First-principles data

MgHgSi$_{2}$P$_{4}$ in I-4, No. 82 was studied in r2SCAN+rVV10, where its crystal density equals 4.05 g/cm^3 and its cohesive energy of the solid equals 3.63 eV per atom. Within DFT (r2SCAN), Sc$_{8}$ZnIn$_{23}$ in P4/mmm, No. 123 is found to have a crystal density of 7.14 g/cm^3, a ΔE vs. competing phases of 1 meV atom⁻¹, a cohesive energy of the solid of 3.17 eV per atom and a DOS at the Fermi level of 0.48 per eV per atom. SmErO3 in Pnma was studied in DFT (r2SCAN), where its crystal density equals 8.56 g/cm^3 and its ΔE vs. competing phases equals 44 meV atom⁻¹. Within r2SCAN+rVV10, In$_{16}$SiAs$_{15}$ in I-43m, No. 217 is found to have a crystal density of 5.53 g/cm^3, a ΔE vs. competing phases of 32 meV atom⁻¹, a cohesive energy of the solid of 3.21 eV per atom and a DOS at the Fermi level of 0.17 per eV per atom. Ca3GaN3 in P63/m was studied in r2SCAN+rVV10, where its crystal density equals 3.47 g/cm^3, its ΔE vs. competing phases equals -5 meV atom⁻¹ and its cohesive energy of the solid equals 4.45 eV per atom. ordered Mg$_{0.75}$Cd$_{0.25}$Se in Pmn2$_{1}$, No. 31 was studied in r2SCAN+rVV10, where its crystal density equals 3.91 g/cm^3, its ΔE vs. competing phases equals 15 meV atom⁻¹ and its cohesive energy of the solid equals 3.47 eV per atom. DyFeBr in R-3m, No. 166 was studied in DFT (r2SCAN), where its crystal density equals 6.79 g/cm^3, its ΔE vs. competing phases equals 36 meV atom⁻¹ and its DOS at the Fermi level equals 0.33 per eV per atom. Cd$_{3}$Te$_{2}$S in P3m1, No. 156 was studied in r2SCAN+rVV10, where its crystal density equals 5.54 g/cm^3, its ΔE vs. competing phases equals 45 meV atom⁻¹ and its cohesive energy of the solid equals 2.57 eV per atom. wolframite-type NiMoO4 in P2/c was studied in DFT (r2SCAN), where its crystal density equals 5.77 g/cm^3 and its cohesive energy of the solid equals 5.45 eV per atom. MoCoP$_{2}$ in P6$_{3}$/mmc, No. 194 was studied in DFT-PBEsol, where its crystal density equals 7.03 g/cm^3, its ΔE vs. competing phases equals -1 meV atom⁻¹ and its DOS at the Fermi level equals 0.46 per eV per atom. Co$_{8}$InB$_{15}$O$_{32}$ in P1, No. 1 was studied in r2SCAN+U, where its crystal density equals 4.56 g/cm^3. Within DFT (r2SCAN), CaAcAl in P6$_{3}$/mmc, No. 194 is found to have a crystal density of 4.94 g/cm^3, a ΔE vs. competing phases of -12 meV atom⁻¹, a cohesive energy of the solid of 3.32 eV per atom and a DOS at the Fermi level of 0.18 per eV per atom. Within DFT (r2SCAN), Y$_{5}$Zn$_{2}$ in C2/c, No. 15 is found to have a crystal density of 4.88 g/cm^3, a ΔE vs. competing phases of 57 meV atom⁻¹, a cohesive energy of the solid of 3.54 eV per atom and a DOS at the Fermi level of 0.65 per eV per atom. La4NiMnTi2O12 in P-1 was studied in r2SCAN+U, where its crystal density equals 6.36 g/cm^3 and its ΔE vs. competing phases equals 3 meV atom⁻¹. Mg2GeSe4 in Pnma was studied in DFT (r2SCAN), where its crystal density equals 4.32 g/cm^3, its ΔE vs. competing phases equals -15 meV atom⁻¹ and its cohesive energy of the solid equals 3.48 eV per atom. Within r2SCAN+rVV10, InPb$_{2}$Sb in I-42d, No. 122 is found to have a crystal density of 7.04 g/cm^3, a ΔE vs. competing phases of 227 meV atom⁻¹, a cohesive energy of the solid of 2.79 eV per atom and a DOS at the Fermi level of 0.14 per eV per atom. CaGaP in Pnma, No. 62 was studied in r2SCANh, where its crystal density equals 3.59 g/cm^3 and its ΔE vs. competing phases equals 16 meV atom⁻¹. ordered GaAs$_{0.25}$P$_{0.75}$ in P-43m, No. 215 was studied in DFT (r2SCAN), where its crystal density equals 4.45 g/cm^3, its ΔE vs. competing phases equals 6 meV atom⁻¹ and its cohesive energy of the solid equals 3.55 eV per atom. Sr$_{3}$Cu$_{2}$Ge$_{3}$ in Cmcm, No. 63 was studied in DFT (r2SCAN), where its crystal density equals 5.14 g/cm^3, its ΔE vs. competing phases equals 36 meV atom⁻¹, its cohesive energy of the solid equals 3.60 eV per atom and its DOS at the Fermi level equals 0.54 per eV per atom. Within DFT (r2SCAN), Fe$_{3}$Co$_{4}$Al in P4/mmm, No. 123 is found to have a crystal density of 7.83 g/cm^3, a ΔE vs. competing phases of -3 meV atom⁻¹, a cohesive energy of the solid of 4.86 eV per atom and a DOS at the Fermi level of 0.18 per eV per atom. Within DFT (r2SCAN), thortveitite-type In$_{2}$Si$_{2}$O$_{7}$ is found to have a crystal density of 5.01 g/cm^3, a ΔE vs. competing phases of -22 meV atom⁻¹ and a cohesive energy of the solid of 5.60 eV per atom. In the lab, it shows a density of 5112 kg/m³. ThCr2Si2C in P4/mmm was studied in r2SCAN+rVV10, where its crystal density equals 7.78 g/cm^3, its ΔE vs. competing phases equals 6 meV atom⁻¹, its cohesive energy of the solid equals 5.67 eV per atom and its DOS at the Fermi level equals 0.56 per eV per atom. BeCdSn$_{2}$As$_{4}$ in I-42m, No. 121 was studied in r2SCAN+rVV10, where its crystal density equals 5.53 g/cm^3, its ΔE vs. competing phases equals 10 meV atom⁻¹ and its cohesive energy of the solid equals 3.26 eV per atom. Within DFT (r2SCAN), RhSn8Ge15O48 in P1 is found to have a crystal density of 5.09 g/cm^3, a ΔE vs. competing phases of 118 meV atom⁻¹ and a cohesive energy of the solid of 4.82 eV per atom.